Calculated properties

1. clean W(110) surface, full inhibitor layer of aniline (bound by aniline → C6H6N* + ½ H2), 1.48 nm² supercell, coverage of 2.7 molecules/nm²: r2SCAN+rVV10 mean length of the N-W bonds to the surface 2.21 Å, mean length of the C-W bonds to the surface 2.40 Å, mean Bader charge of a molecule's largest adsorbed fragment -1.49 e, change in the cell's dipole moment from the uninhibited surface (positive if its positive end points outward) 1.51 e Å